CoSi₂ (cobalt disilicide) (space group Fm3̄m, cubic), randomly distributed C interstitials, 12.1 per 100 lattice sites, begun near sites of Co, with those atoms pushed between the sites instead
functional: DFT-PBEsol
remark: the lattice partly rebuilt itself on relaxing; a cell changed shape, which a film might not allow; not fully relaxed; cells with the interstitials begun elsewhere end lower
shortest distance from C to the nearest C: 2.64 Å
shortest distance from C to the nearest Co: 2.04 Å
shortest distance from C to the nearest Si: 1.80 Å
shortest distance from Co to the nearest Co: 2.42 Å
shortest distance from Co to the nearest Si: 2.12 Å
shortest distance from Si to the nearest Si: 2.31 Å

reaction of H₂O₂ with Si(OH)₃(PH₂) in water to give H₂O and Si(OH)₃(OPH₂), undissociated molecules at 1 mol/L in pure water, no explicit solvent
functional: PBE0-D3(BJ)/SMD//B3LYP-D4
remark: checked against only a few measurements
Gibbs energy of reaction at 25 °C: -384.5 kJ/mol

C (space group Fd-3m), O on C's site next to O on C's site, charge -2, C2h symmetry, atom: one of the defect's two O, with 2 C as neighbours
functional: DFT (r2SCAN)
on-site force constant (stiffest axis, with all other atoms held): 55.3 eV/Å²
on-site force constant (middle axis, with all other atoms held): 36.2 eV/Å²
on-site force constant (softest axis, with all other atoms held): 11.8 eV/Å²

HfB₂ (hafnium diboride) (space group P6/mmm, hexagonal), H hopping between interstitial positions, no tunneling, direction unspecified
functional: r2SCAN + harmonic transition-state theory
remark: not checked against measurements
ratio of deuterium's diffusivity to hydrogen's (100 °C): 0.69
ratio of deuterium's diffusivity to hydrogen's (400 °C): 0.72
ratio of deuterium's diffusivity to hydrogen's (800 °C): 0.72

O vacancy with added 2 F near the interface of SiO2 on relaxed Si0.5Ge0.5(001), 0.0 Å into the amorphous SiO2 from interface 1
functional: hybrid DFT (HSE06)
remark: one site in one model
net spin moment (charge state 0): 0.00 μB

bare GaN(10-10), surface N atom (bonded to 3 Ga, and to Al of the adsorbate; level with the adsorbate-free surface's top heavy atom) beside reacted AlMe2(OiPr) (split into C4H10AlO (on Ga and N) and CH3 (on Ga)), coverage 1.01 per nm²
functional: r2SCAN ΔSCF on r2SCAN+rVV10 geometries
remark: its lab check passed, but had no case like this; other products may be lower
core-level N 1s binding energy (from the vacuum level of the adsorbate-free surface, calibrated to one measured line): 401.52 eV
core-level N 1s binding-energy shift (relative to the substrate's own line): -0.27 eV
initial-state part of the N 1s shift (relative to the substrate's own line): -0.50 eV
final-state (screening) part of the N 1s shift (relative to the substrate's own line): 0.23 eV

dissociation of adsorbed HCOOH into adsorbed CHOH and O on CH₂CHCH₂-precovered Ir(211) (1.8 CH₂CHCH₂ per nm²), 1.09 nm² cell
functional: optB88-vdW//rev-vdW-DF2
remark: the same calculation in rev-vdW-DF2 missed its lab check on clean surfaces' barriers
activation barrier from the adsorbed reactant: 0.68 eV
reverse activation barrier from the separately adsorbed products: 1.19 eV
energy of the transition state less that on the clean surface, both relative to the gas: 0.05 eV

beta-silicon carbide, complex formed by antisite C on the Si sublattice and antisite C on the Si sublattice, 3C polytype, charge +1, Cs symmetry, local vibrational mode: the 2nd highest of 5
functional: RPBE at r2SCAN's lattice
remark: may lie within the host's longitudinal optical band
harmonic wavenumber: 977 cm-1

H transfer from adsorbed Si₃H₈ to the surface, leaving adsorbed SiH₃SiH₂SiH₂, on Si-terminated C54-TiSi₂(111) already bearing 4.4 CH₃CH(CH₃)O per square nanometer, 1.36 nm² cell
functional: harmonic transition-state theory on RPBE//rev-vdW-DF2
remark: the layer has a lower arrangement that the search missed; the saddle has no imaginary mode on a rigid slab; the surface itself rearranges; counts from the reactant's rearranged layer; the top may be too high, as its layer is in a higher form than the reactant's; the search may have missed a lower arrangement of the layer; the barrier may be too low, as DFT didn't follow the whole path
log10 of the reaction probability per collision from the gas (300 °C, if the layer doesn't block it): -38.0

the reaction 2 Ni(tmeda)Cl2(g) + 7 Al(C2H5)3(g) → Ni2Al3(s) + 4 Al(C2H5)2Cl(g) + 2 tmeda(g) + 13 C2H4(g) + 13/2 H2(g), tmeda: tetramethylethylenediamine
functional: CCSD(T) with measured sublimation enthalpies and rev-vdW-DF2's formation energy of the solid
reaction enthalpy at 298 K: 4.81 eV

*Al(C₂H₅)₃ decomposition to *Al(C₂H₅)₂ + *C₂H₅ over the Al-terminated (110) facet of Al₃Ta already covered by 5.0 I adatoms per nm², 1.4 nm² cell
functional: optB88-vdW//rev-vdW-DF2
remark: the same calculation in rev-vdW-DF2 missed its lab check on clean surfaces' barriers; an adsorbed state may be short-lived; the saddle has no imaginary mode on a rigid slab
activation barrier from the adsorbed reactant: 0.08 eV

ScF₃(100) surface at a six-coordinate site, reaction Sc(OCH3)2* + F* → Sc vacancy + ScF(OCH3)2(g) at a top Sc atom (originally bonded to 6 F), 1.62 nm² cell
functional: ωB97M-V//r2SCAN+rVV10
remark: not checked against measurements; includes a rearrangement of the surface; the vacancy's form may be peculiar to r2SCAN+rVV10
desorption energy of the etch product: 4.83 eV